compound; symmetry; functional; net spin moment [μ_B/atom]
Eu2Co3Ga10; P4/mbm; PBE+U; 0.0
Y3FeO6; Cmc2_1; PBE+U; 0.5